Computed values

| Formula | System | Method | Remark | Result |
|---|---|---|---|---|
| amorphous SiOCN with 11 at.% H (Si₄₀O₄₀N₁₈C₁₀H₁₄ model) | reaction Si-O + H2S → Si-SH + H-O of one molecule with one Si-O bond, at one 1.66 Å bond picked as typical, with the attacked Si bonded to 2 O, 1 N and 1 C, and the leaving O to 2 Si at an angle of 120° to the bond | r²SCAN+rVV10 | this method missed its lab check on reaction energies; the glass is a bond-switching model; the attacked bond doesn't fully break | Gibbs free energy of reaction at 25 °C with each gas at 1 bar 2.99 eV; Gibbs free energy of reaction at 400 °C with each gas at 1 bar 3.62 eV; Gibbs free energy of reaction at 900 °C with each gas at 1 bar 4.41 eV |
| Si-rich a-SiN:H with 13 at.% H (Si₅₂N₅₆H₁₆ model) | reaction Si-H + NH3 → Si-NH2 + H2 of one molecule with one Si-H bond, at one 1.49 Å bond picked for a low product, with the attacked Si bonded to 1 H, 2 N and 1 Si, and the leaving H to 1 Si | r²SCAN+rVV10 | this method missed its lab check on reaction energies; the glass is a bond-switching model | Gibbs free energy of reaction at 25 °C with the byproduct released to the gas phase and each gas at 1 bar -0.87 eV; Gibbs free energy of reaction at 400 °C with the byproduct released to the gas phase and each gas at 1 bar -0.76 eV; Gibbs free energy of reaction at 900 °C with the byproduct released to the gas phase and each gas at 1 bar -0.68 eV |
| amorphous hydrogenated silicon carbide (a-SiC:H) containing 42 at.% hydrogen (Si₄₀C₄₄H₆₀ model) | reaction Si-CH3 + CH3OH → Si-OCH3 + CH4 of one molecule with one Si-CH3 bond, at one 1.85 Å bond picked for a low transition state, with the attacked Si bonded to 4 C, and the leaving C to 3 H and 1 Si at angles of 105°, 111° and 116° to the bond | r²SCAN+rVV10 | this method missed its lab check on reaction energies; the glass is a bond-switching model | Gibbs free energy of reaction at 25 °C with the byproduct released to the gas phase and each gas at 1 bar -1.17 eV; Gibbs free energy of reaction at 400 °C with the byproduct released to the gas phase and each gas at 1 bar -1.01 eV; Gibbs free energy of reaction at 900 °C with the byproduct released to the gas phase and each gas at 1 bar -0.80 eV |
| amorphous-phase Na₂Si₂O₅ | reaction Na-O + HF → Na-F + H-O of one molecule with one Na-O bond, at one 2.23 Å bond picked as typical, with the attacked Na bonded to 5 O, and the leaving O to 1 Si and 3 Na at angles of 97°, 97° and 134° to the bond | r²SCAN+rVV10 | this method missed its lab check on reaction energies; a learned potential made the glass; other bonds change too; the search is unsure in glasses with a metal; the molecule falls apart with no barrier; the attacked bond doesn't fully break | Gibbs free energy of reaction at 25 °C with each gas at 1 bar -0.54 eV; Gibbs free energy of reaction at 400 °C with each gas at 1 bar 0.04 eV; Gibbs free energy of reaction at 900 °C with each gas at 1 bar 0.80 eV |
| amorphous-phase Al₂SiO₅ | reaction Al-O + H2 → Al-H + H-O of one molecule with one Al-O bond, at one 1.76 Å bond picked as typical, with the attacked Al bonded to 4 O, and the leaving O to 3 Al at angles of 114° and 128° to the bond | r²SCAN+rVV10 | this method missed its lab check on reaction energies; a learned potential made the glass; the search is unsure in glasses with a metal; the attacked bond doesn't fully break | Gibbs free energy of reaction at 25 °C with each gas at 1 bar 2.61 eV; Gibbs free energy of reaction at 400 °C with each gas at 1 bar 3.11 eV; Gibbs free energy of reaction at 900 °C with each gas at 1 bar 3.78 eV |
| amorphous-phase InGaZnO₄ | reaction In-O + H2 → In-H + H-O of one molecule with one In-O bond, at one 2.2 Å bond picked for a low transition state, with the attacked In bonded to 5 O, and the leaving O to 2 Zn and 2 In at angles of 103°, 104° and 105° to the bond | r²SCAN+rVV10 | this method missed its lab check on reaction energies; a learned potential made the glass; other bonds change too; the search is unsure in glasses with a metal; reducing the cations instead may be far more favourable; includes a lasting rearrangement of the glass | Gibbs free energy of reaction at 25 °C with each gas at 1 bar 0.38 eV; Gibbs free energy of reaction at 400 °C with each gas at 1 bar 0.85 eV; Gibbs free energy of reaction at 900 °C with each gas at 1 bar 1.48 eV |
| porous organosilica glass (SiCOH) with Me/Si = 2/3 (simulation cell: Si₂₇C₁₈O₄₅H₅₄) | reaction Si-O + CH3OH → Si-OCH3 + H-O of one molecule with one Si-O bond, at one 1.63 Å bond picked for a low product, with the attacked Si bonded to 3 O and 1 C, and the leaving O to 2 Si at an angle of 138° to the bond | r²SCAN+rVV10 | this method missed its lab check on reaction energies; the glass is a bond-switching model | Gibbs free energy of reaction at 25 °C with each gas at 1 bar 0.10 eV; Gibbs free energy of reaction at 400 °C with each gas at 1 bar 0.70 eV; Gibbs free energy of reaction at 900 °C with each gas at 1 bar 1.45 eV |
| amorphous-phase Hf₂Si₂O₅N₂ | reaction Hf-O + NH3 → Hf-NH2 + H-O of one molecule with one Hf-O bond, at one 1.89 Å bond picked as typical, with the attacked Hf bonded to 3 O and 2 N, and the leaving O to 1 Si and 1 Hf at an angle of 157° to the bond | r²SCAN+rVV10 | this method missed its lab check on reaction energies; a learned potential made the glass; the search is unsure in glasses with a metal; the attacked bond doesn't fully break | Gibbs free energy of reaction at 25 °C with each gas at 1 bar 1.61 eV; Gibbs free energy of reaction at 400 °C with each gas at 1 bar 2.24 eV; Gibbs free energy of reaction at 900 °C with each gas at 1 bar 3.03 eV |
| amorphous WO3 | reaction W-O + H2 → W-H + H-O of one molecule with one W-O bond, at one 2.02 Å bond picked as typical, with the attacked W bonded to 5 O, and the leaving O to 2 W at an angle of 170° to the bond | r²SCAN+rVV10 | this method missed its lab check on reaction energies; a learned potential made the glass; other bonds change too; its cells are open ones, with large voids; the search is unsure in glasses with a metal; reducing the cations instead may be far more favourable; the attacked bond doesn't fully break | Gibbs free energy of reaction at 25 °C with each gas at 1 bar 1.12 eV; Gibbs free energy of reaction at 400 °C with each gas at 1 bar 1.61 eV; Gibbs free energy of reaction at 900 °C with each gas at 1 bar 2.27 eV |
| amorphous GeSe2 | reaction Se-Se + HBr → Se-Br + H-Se of one molecule with one Se-Se bond, at one 2.36 Å bond picked as typical, with the attacked Se bonded to 1 Ge and 1 Se, and the leaving Se to 1 Se and 1 Ge at an angle of 101° to the bond | r²SCAN+rVV10 | this method missed its lab check on reaction energies; a learned potential made the glass | Gibbs free energy of reaction at 25 °C with each gas at 1 bar 0.80 eV; Gibbs free energy of reaction at 400 °C with each gas at 1 bar 1.35 eV; Gibbs free energy of reaction at 900 °C with each gas at 1 bar 2.04 eV |
| amorphous-phase ZnSnO₃ | reaction Zn-O + H2O → Zn-OH + H-O of one molecule with one Zn-O bond, at one 2.01 Å bond picked for a low transition state, with the attacked Zn bonded to 4 O, and the leaving O to 2 Sn and 1 Zn at angles of 98° and 132° to the bond | r²SCAN+rVV10 | this method missed its lab check on reaction energies; a learned potential made the glass; other bonds change too; the search is unsure in glasses with a metal; includes a lasting rearrangement of the glass | Gibbs free energy of reaction at 25 °C with each gas at 1 bar 0.29 eV; Gibbs free energy of reaction at 400 °C with each gas at 1 bar 0.93 eV; Gibbs free energy of reaction at 900 °C with each gas at 1 bar 1.75 eV |
| amorphous GeS2 | reaction Ge-S + HCl → Ge-Cl + H-S of one molecule with one Ge-S bond, at one 2.15 Å bond picked for a low transition state, with the attacked Ge bonded to 3 S, and the leaving S to 2 Ge at an angle of 105° to the bond | r²SCAN+rVV10 | this method missed its lab check on reaction energies; a learned potential made the glass; other bonds change too; the molecule splits at another bond first; includes a settling of the glass itself | Gibbs free energy of reaction at 25 °C with each gas at 1 bar -0.77 eV; Gibbs free energy of reaction at 400 °C with each gas at 1 bar -0.24 eV; Gibbs free energy of reaction at 900 °C with each gas at 1 bar 0.42 eV |
| hydrogenated amorphous silicon, with 10% H (modelled as H12Si108) | reaction Si-H + H2S → Si-SH + H2 of one molecule with one Si-H bond, at one 1.5 Å bond picked for a low product, with the attacked Si bonded to 1 H and 3 Si, and the leaving H to 1 Si | r²SCAN+rVV10 | this method missed its lab check on reaction energies; a learned potential made the glass; some cells of the glass have a lower form | Gibbs free energy of reaction at 25 °C with the byproduct released to the gas phase and each gas at 1 bar -0.59 eV; Gibbs free energy of reaction at 400 °C with the byproduct released to the gas phase and each gas at 1 bar -0.48 eV; Gibbs free energy of reaction at 900 °C with the byproduct released to the gas phase and each gas at 1 bar -0.36 eV |